Computed values

1. amorphous Ga-Zn oxide (Ga:Zn = 1:1), O atom (neighbours Ga at 1.87 Å (which has 4 O), Ga at 1.90 Å (3 O), Zn at 2.05 Å (4 O); 2.06 Å from the defect) at an O vacancy (charge 0; the missing O was bonded to 2 Ga and 1 Zn; nearest metals Ga at 1.4 Å, Zn at 1.9 Å, Ga at 2.0 Å, Ga at 3.3 Å and Ga at 3.4 Å), 1 eV broadening, energy scale calibrated to ZnO's measured peak: r2SCAN with a full core hole (remark: not checked against measurements; a learned potential made the glass) peak cross-section of the O K-edge absorption (the only peak) 1.20 Mb
2. non-crystalline In–Ga–Zn oxide with [In]:[Ga]:[Zn] = 1:4:1, O atom (neighbours Ga at 1.85 Å (which has 4 O), Ga at 1.98 Å (5 O), In at 2.20 Å (6 O), Zn at 2.24 Å (5 O)), defect-free, quenched sample 3, 1 eV broadening, energy scale calibrated to ZnO's measured peak: r2SCAN with a full core hole (remark: not checked against measurements; a learned potential made the glass) peak cross-section of the O K-edge absorption (1st of 2 peaks) 1.50 Mb, peak cross-section of the O K-edge absorption (2nd of 2 peaks) 0.35 Mb
3. non-crystalline In–Ga–Zn oxide with [In]:[Ga]:[Zn] = 1:3:2, O atom (neighbours Ga at 1.90 Å (which has 4 O), Zn at 2.10 Å (4 O), In at 2.22 Å (5 O), In at 2.26 Å (6 O); 2.76 Å from the defect) at an O vacancy (charge +2; the missing O was bonded to 2 In, 1 Ga and 1 Zn; nearest metals Zn at 2.2 Å, In at 2.3 Å, In at 2.3 Å, Ga at 2.9 Å and Ga at 3.2 Å), 1 eV broadening, energy scale calibrated to ZnO's measured peak: r2SCAN with a full core hole (remark: not checked against measurements; a learned potential made the glass) peak cross-section of the O K-edge absorption (1st of 3 peaks) 1.04 Mb, peak cross-section of the O K-edge absorption (2nd of 3 peaks) 0.94 Mb, peak cross-section of the O K-edge absorption (3rd of 3 peaks) 0.49 Mb
4. amorphous InGaZnO4 with a low mass density of 4.75 g cm⁻³, O atom (neighbours Ga at 1.84 Å (which has 5 O), Ga at 1.87 Å (5 O), In at 2.09 Å (4 O)), defect-free, quenched sample 7, 1 eV broadening, energy scale calibrated to ZnO's measured peak: r2SCAN with a full core hole (remark: not checked against measurements; a learned potential made the glass) peak cross-section of the O K-edge absorption (1st of 3 peaks) 1.20 Mb, peak cross-section of the O K-edge absorption (2nd of 3 peaks) 0.75 Mb, peak cross-section of the O K-edge absorption (3rd of 3 peaks) 0.55 Mb
5. non-crystalline In–Ga–Zn oxide with [In]:[Ga]:[Zn] = 2:3:1, O atom (neighbours Ga at 1.90 Å (which has 5 O), Ga at 2.01 Å (5 O), In at 2.17 Å (6 O), Ga at 2.19 Å (5 O); 2.4 Å from the defect) at an O vacancy (charge +2; the missing O was bonded to 1 In and 2 Ga; nearest metals In at 2.1 Å, Ga at 2.3 Å, Ga at 2.5 Å, Ga at 2.6 Å and Ga at 3.5 Å), 1 eV broadening, energy scale calibrated to ZnO's measured peak: r2SCAN with a full core hole (remark: not checked against measurements; a learned potential made the glass) peak cross-section of the O K-edge absorption (1st of 2 peaks) 1.37 Mb, peak cross-section of the O K-edge absorption (2nd of 2 peaks) 0.89 Mb
6. amorphous Ga-Zn-O with Ga:Zn = 5:1, O atom (neighbours Ga at 1.89 Å (which has 5 O), Ga at 1.90 Å (5 O), Zn at 1.90 Å (5 O)), defect-free, quenched sample 2, 1 eV broadening, energy scale calibrated to ZnO's measured peak: r2SCAN with half a core hole (remark: not checked against measurements; a learned potential made the glass) peak cross-section of the O K-edge absorption (1st of 2 peaks) 1.25 Mb, peak cross-section of the O K-edge absorption (2nd of 2 peaks) 1.05 Mb
7. amorphous Ga-Zn oxide (Ga:Zn = 2:1), O atom (neighbours Ga at 1.83 Å (which has 4 O), Ga at 1.85 Å (4 O), Zn at 1.97 Å (4 O)), defect-free, quenched sample 5, 1 eV broadening, energy scale calibrated to ZnO's measured peak: r2SCAN with half a core hole (remark: not checked against measurements; a learned potential made the glass) peak cross-section of the O K-edge absorption (the only peak) 1.28 Mb
8. amorphous In-Zn-O with In:Zn = 1:1, O atom (neighbours Zn at 1.93 Å (which has 4 O), Zn at 2.05 Å (5 O), Zn at 2.05 Å (6 O), In at 2.12 Å (6 O)), defect-free, quenched sample 6, 1 eV broadening, energy scale calibrated to ZnO's measured peak: r2SCAN with a full core hole (remark: not checked against measurements; a learned potential made the glass) peak cross-section of the O K-edge absorption (1st of 2 peaks) 1.17 Mb, peak cross-section of the O K-edge absorption (2nd of 2 peaks) 0.87 Mb
9. amorphous Ga-Zn-O with Ga:Zn = 1:2, O atom (neighbours Ga at 1.82 Å (which has 4 O), Zn at 1.91 Å (4 O), Zn at 1.97 Å (4 O)), defect-free, quenched sample 6, 1 eV broadening, energy scale calibrated to ZnO's measured peak: r2SCAN with a full core hole (remark: not checked against measurements; a learned potential made the glass) peak cross-section of the O K-edge absorption (1st of 2 peaks) 1.13 Mb, peak cross-section of the O K-edge absorption (2nd of 2 peaks) 0.46 Mb